When a Si dangling bond with three Si back-bonds in the near-interface region of Si(001) covered by SiO2 (0.7 Å into the Si from interface 2, total charge 0, reaction: Si-F + H2O → Si-OH + HF) is calculated with HISS (remark: one path at one site in one model; not checked against measurements), the Ea,fwd is 1.27 eV, the reverse reaction barrier is 1.03 eV and the total-energy change from initial to final state is 0.25 eV. When an O atom (bonded to 3 In and 2 Zn; 3.31 Å from the defect) at an O vacancy holding one H (charge +1; as H on metal; the missing O was bonded to 3 In; nearest metals In at 1.9 Å, In at 2.3 Å, In at 2.6 Å, Zn at 3.3 Å and Zn at 3.3 Å) in amorphous In-Zn-O with In:Zn = 1:1 is calculated with r2SCAN meta-GGA (remark: such values missed their lab check; a learned potential made the glass; includes a lasting rearrangement of the glass; the sign means little, as η is near 1), the oxygen-17 quadrupolar coupling C_Q is -0.91 MHz and the EFG tensor asymmetry is 0.93. When an ordered monolayer of the thiol C6H6S (R-SH → RS* + H*, R = phenyl, H* on a surface anion) on clean RuO2(110) surface (3.4 molecules per nm², 2 per cell) is calculated with rev-vdW-DF2 (remark: this kind of calculation missed its lab check; r2SCAN+rVV10's magnetism here may be an artefact; such tilts were far too large; without spin, though the layer may be magnetic), the mean tilt angle θ of the tails relative to the surface normal is 44 deg. We ran HSE06 hybrid DFT on the N_O substitutional defect near the amorphous SiO2–amorphous InGaZnO4 interface, model 2 (1.5 Å into the amorphous InGaZnO4 from interface 1) (remark: one site in one model; a metastable level; the glass itself may hold the carrier; the defect moves or rebonds away from this site; an unsure charge correction; this method missed its lab check) and found that its (+4/+3) charge transition level above the VBM of amorphous InGaZnO4 is 2.54 eV and its (+3/+2) charge transition level above the VBM of amorphous InGaZnO4 is 2.18 eV. We ran detailed balance with unit sticking on optB88-vdW//rev-vdW-DF2 on SiI3CH3 on Si-terminated Mo5Si3(110) (remark: the same calculation in rev-vdW-DF2 missed its lab check on binding energies) and found that its base-10 logarithm of the desorption rate constant in s⁻¹ at 200 °C is 8.3, its base-10 logarithm of the desorption rate constant in s⁻¹ at 300 °C is 9.8 and its base-10 logarithm of the desorption rate constant in s⁻¹ at 400 °C is 10.9. When the reaction AlH3F* → AlH3* + F* on Al-terminated D023-ZrAl3(110) is calculated with r2SCAN+rVV10//rev-vdW-DF2 (remark: the same calculation in rev-vdW-DF2 missed its lab check), the energy barrier for the surface reaction from the adsorbed initial state is 0.20 eV. When a surface Si atom (bonded to 3 C, and to C and Zn of the adsorbate; level with the adsorbate-free surface's top heavy atom) beside reacted ZnEt2 (split into C2H5Zn (on C and Si) and C2H5 (on Si)) on clean hexagonal 4H-SiC(11-20) (coverage 0.93 per nm²) is calculated with r2SCAN+rVV10 (remark: other products may be lower), the Si-C bond length (min) is 1.86 Å, the longest Si–C bond length is 1.90 Å, the length of the Si-C bond to the adsorbed species is 1.89 Å and the length of the Si-Zn bond to the adsorbed species is 2.49 Å. When F_O–Y_Hf in HfSiO4 [I41/amd, tetragonal] (charge +1, spin 1/2, about Cs symmetry) is calculated with DD-PBE0 on HSE06 geometries, the spin population summed over all F atoms is 0.00 electrons, the spin population summed over all Hf atoms is -0.01 electrons, the spin population summed over all O atoms is 1.04 electrons, the spin population summed over all Si atoms is -0.02 electrons and the spin population summed over all Y atoms is -0.01 electrons. We ran RPBE//rev-vdW-DF2 on CH3CHCH2 on Al-terminated Ni2Al3(10-11) (remark: the same calculation in rev-vdW-DF2 missed its lab check on binding energies) and found that its Gibbs free energy change on adsorption (harmonic) at 200 °C and 10 Pa is 0.35 eV, its Gibbs free energy change on adsorption (harmonic) at 300 °C and 10 Pa is 0.62 eV and its Gibbs free energy change on adsorption (harmonic) at 400 °C and 10 Pa is 0.89 eV. We ran HSE06 on r2SCAN geometries on an In atom (bonded to 5 O; to 6 O without the defect; 3.87 Å from the defect) at interstitial H (charge -1; as H on metal; nearest metals In at 1.7 Å, Zn at 2.2 Å, Ga at 3.0 Å, In at 3.1 Å and In at 3.5 Å) in amorphous In-Ga-Zn-O (In:Ga:Zn = 10:1:1) (remark: such values missed their lab check, which had only other elements; a learned potential made the glass; usually not the lowest form at this charge; includes a lasting rearrangement of the glass; the sign means little, as η is near 1) and found that its nuclear quadrupole interaction constant C_Q(¹¹⁵In) is -352 MHz. When Si2H6 adsorbate on delta-Ni2Si(100) indexed with b < a < c, Ni termination, precovered with Cl at 5.7 nm⁻² (1.05 nm² cell) is calculated with rev-vdW-DF2 (remark: the layer rearranges into a higher form than its reference, and a lower one may exist; it may split as it lands), the minimum bond length from adsorbed-species silicon to surface nickel is 2.29 Å, the minimum bond length from adsorbed-species hydrogen to surface nickel is 1.55 Å, the longest Si–H bond in the adsorbed species is 1.73 Å and the intramolecular Si–Si bond length of the adsorbed species is 2.36 Å. When an unsupported (110) film with a thickness of 2.94 nm, made of MoSi2 [I4/mmm, tetragonal] (13 atomic layers, with 5.6 F atoms/nm² adsorbed in an ordered layer on the top face, 300 K, current along [1-1-1]) is calculated with RPBE on rescaled r2SCAN geometries (remark: not checked against measurements), the width-normalised Sharvin conductance GSh/W is 7.63 G₀/nm, the specific ballistic conductance Gb/A is 0.199 ×10¹⁵ S/m², the ballistic conductance per area normalized to the bulk value is 1.37, the fraction of bulk conductivity at the same constant scattering time is 0.880 and the ballistic conductance relative to the clean film along the same crystal direction is 0.897. We ran r2SCAN meta-GGA on B_N–C_N in h-BN (at the measured lattice, charge +1) and found that its Bader charge of one B atom 0.8 Å from the defect center is -0.12 e, its Bader charge of one B atom 1.3 Å from the defect center is 1.61 e, its Bader charge of one B atom 1.9 Å from the defect center is 2.16 e, its Bader charge of one B atom 2.0 Å from the defect center is 1.95 e, its Bader charge of one N atom 2.3 Å from the defect center is -2.22 e and its Bader charge of one B atom 2.5 Å from the defect center is 2.10 e. We ran optB88-vdW//rev-vdW-DF2 on the reaction Si3H8* → SiH3SiH2SiH2* + H* on Si-terminated CoSi2(111) precovered with 1.8 PF3 per nm² (1.12 nm² cell) (remark: not checked against measurements) and found that its reaction energy at infinite separation of the adsorbed species is -0.55 eV. When atomic nitrogen adsorbed on the (110) surface of NiAl [Pm-3m, cubic] (unreconstructed, with the step along [1-11], on the vicinal (5 4 -1) surface with terraces 10.5 Å wide, one N per 9.9 Å of step, with N in the terrace's middle, bonded to 2 Al of the terrace and 2 Ni of the terrace) is calculated with GGA-PBEsol, the vertical distance above the unrelaxed terrace plane is 0.30 Å and the shortest N-Al interatomic distance is 1.80 Å. When a Zn atom (with a share of the trapped electrons; neighbours O at 1.94, 2.05 and 2.06 Å; nearest metal Zn at 2.52 Å; 2.62 Å from the defect) at interstitial H (charge -1; as a hydroxyl; nearest metals Ga at 2.2 Å, Ga at 2.5 Å, Zn at 2.6 Å, Zn at 2.6 Å and Zn at 2.9 Å) in amorphous Ga-Zn oxide (Ga:Zn = 1:5) is calculated with r2SCAN meta-GGA (remark: a learned potential made the glass; it may ionize in a larger cell; metals trap two of the electrons, and in HSE06 such forms are almost never as stable as charge +1), the sphere-projected s population difference for the same atom (defective minus defect-free) is 0.08.